EV93 predicts that Al2SbAs (space group #113) (m/n superlattice, m = 2, n = 2) has a direction-averaged optical dielectric constant of 9.367, a strong optical absorption onset E_onset at 10 μm⁻¹ of 2.547 eV, a R(589 nm) of 32.66 %, an index of refraction at 589 nm of 3.665, an optical extinction coefficient at a wavelength of 589 nm of 0.085 and an index of refraction at 193 nm of 1.063.
PBEsol gives AgAuAl2S4 (space group P3m1) (1 + 1 superlattice) a direction-averaged optical dielectric constant of 9.415 and a directionally averaged long-wavelength refractive index of 3.068.